Simulation summary

Zn2HfCl8 [C2/m]; r²SCAN+rVV10; energy separation ΔE to the next valence band: 0.07 eV
Ti3VIr [Pm-3m]; r²SCAN; Fermi-level density of states g(EF) in the presence of SOC: 0.73 per eV per atom; cohesive energy Ec including the spin-orbit interaction: 5.48 eV per atom